compound & theory & remark & lg(k∞/s⁻¹) at T = 200 °C & lg(k∞/s⁻¹) at T = 300 °C & lg(k∞/s⁻¹) at T = 400 °C \\
\hline
gas-phase reaction SnCl3(NHMe) → SnHCl3 + HN=CH2 & transition-state theory on ωB97M(2)//PBE0-D3(BJ) & not checked against measurements & -16.3 & -11.2 & -7.6 \\
gas-phase reaction Sb(NEt2)3 → SbH(NEt2)2 + EtN=CHMe & transition-state theory on ωB97M-V//PBE0-D3(BJ) & not checked against measurements & -15.1 & -10.1 & -6.5 \\
the gas-phase reaction BiH2(NMe2) → BiH3 + MeN=CH2 & transition-state theory on ωB97M-V//PBE0-D3(BJ) & not checked against measurements & -16.3 & -11.1 & -7.4 \\
the gas-phase reaction GeMe3Et → GeHMe3 + C2H4 & transition-state theory on PBE0-D3(BJ) & not checked against measurements & -29.9 & -22.4 & -17.1 \\
gas-phase reaction WHBr3 → WBr2 + HBr & transition-state theory on CCSD(T)//PBE0-D3(BJ) & not checked against measurements; the program warned about an electronic state; the products need a change of spin & -19.9 & -13.9 & -9.7 \\
gas-phase reaction SiCl3(NEt2) → SiHCl3 + EtN=CHMe & transition-state theory on PBE0-D3(BJ) & not checked against measurements & -17.4 & -12.0 & -8.3 \\
gas-phase reaction AsH2(NEt2) → AsH2(NHEt) + C2H4 & transition-state theory on ωB97M(2)//PBE0-D3(BJ) & not checked against measurements & -17.0 & -11.6 & -7.9 \\
the gas-phase reaction Zr(NEt2)(OMe)3 → Zr(NHEt)(OMe)3 + C2H4 & transition-state theory on PBE0-D3(BJ) & not checked against measurements & -16.5 & -11.2 & -7.5 \\
gas-phase reaction WO2(NMe2)2 → WO2H(NMe2) + MeN=CH2 & transition-state theory on PBE0-D3(BJ) & not checked against measurements & -11.1 & -6.8 & -3.8 \\
gas-phase reaction As(iPr)3 → AsH(iPr)2 + propene & transition-state theory on ωB97M-V//PBE0-D3(BJ) & not checked against measurements & -17.1 & -11.7 & -7.9 \\
gas-phase reaction Ca(OtBu)2 → Ca(OH)(OtBu) + Me2C=CH2 & transition-state theory on PBE0-D3(BJ) & not checked against measurements & -15.3 & -10.3 & -6.7 \\
gas-phase reaction Ta(NEt2)5 → Ta(NHEt)(NEt2)4 + C2H4 & transition-state theory on ωB97M(2)//PBE0-D3(BJ) & not checked against measurements & -19.2 & -13.5 & -9.5 \\